According to GGA-PBE, TiW$_{2}$NbS$_{8}$ (titanium tungsten niobium sulfide) (P3m1, #156) has a density of states N(E) averaged over approximately E$_{F}$ ± 0.4 eV of 0.292 states/eV per atom.